[SCAN] 3R-TaSe2 (R3m), at 2 GPa: average DOS within approximately ±0.2 eV of the Fermi level = 0.758 states/eV per atom, average Fermi velocity = 2.846 10⁵ m/s
[HSE06] tetragonal MoRh3Al2 (P4/mmm, no. 123), -0.75% uniaxial strain parallel to [001] (remark: doubtful: the average over energy may be far from the value at the Fermi level itself, and can even change the other way): average DOS within approximately ±0.2 eV of the Fermi level = 0.186 states/eV per atom
[LDA] tetragonal Co3Rh5 (P4/mmm, no. 123): average DOS within approximately ±0.2 eV of the Fermi level = 1.553 states/eV per atom, spin polarization near the Fermi level = 1.37 %, maximum local spin moment = 1.313 Bohr magnetons
[MS-B86bl] NbWCoCu (Pmm2), on the lattice of NbWIrCu: average DOS within approximately ±0.2 eV of the Fermi level = 0.782 states/eV per atom, average Fermi velocity = 3.327 10⁵ m/s
[WC] Mg2Sc6O (Fm-3m), at 4.5 GPa: average DOS within approximately ±0.2 eV of the Fermi level = 1.048 states/eV per atom
[LDA] Nb3Ir (Pm-3n), -2.4% biaxial strain in the (111) plane: average DOS within approximately ±0.2 eV of the Fermi level = 0.707 states/eV per atom
[r2SCAN] V6CrRu (Cmmm), at 5 GPa: average DOS within approximately ±0.2 eV of the Fermi level = 1.055 states/eV per atom
[r2SCAN] hexagonal Ru2B3 (P6_3/mmc, no. 194), under +2.25% shear between [11-20] and [0001]: average DOS within approximately ±0.2 eV of the Fermi level = 0.191 states/eV per atom, E(ε) − E(0) = 3.015 meV per atom, τ = 4.572 GPa
[rVV10] rhombohedral MoS2 (R-3m, no. 166): average DOS within approximately ±0.2 eV of the Fermi level = 0.513 states/eV per atom, average Fermi velocity = 3.241 10⁵ m/s
[N12] Zr2V2Si3 (C2/m): average DOS within approximately ±0.2 eV of the Fermi level = 0.595 states/eV per atom
[BLYP] tetragonal Cr5Cu (P4/mmm, no. 123): average DOS within approximately ±0.2 eV of the Fermi level = 1.032 states/eV per atom
[TM] tetragonal BaCuAsF (P4/nmm, no. 129): average DOS within approximately ±0.2 eV of the Fermi level = 0.358 states/eV per atom
[r2SCAN] trigonal TiNb3CN3 (P3m1, no. 156), -2.4% uniaxial strain parallel to [11-20]: average DOS within approximately ±0.2 eV of the Fermi level = 0.400 states/eV per atom, E(ε) − E(0) = 6.021 meV per atom, uniaxial normal stress (compression negative) = -7.561 GPa
[SCAN] hexagonal PtNi3Si2 (P-6m2, no. 187), under 1.5 GPa: average DOS within approximately ±0.2 eV of the Fermi level = 0.518 states/eV per atom
[PBEsol+SOC] rhombohedral MgZnPbVO6 (R3, no. 146): average DOS within approximately ±0.2 eV of the Fermi level = 0.373 states/eV per atom
[rSCAN] rhombohedral W2RuAl3 (R-3m, no. 166): average DOS within approximately ±0.2 eV of the Fermi level = 0.478 states/eV per atom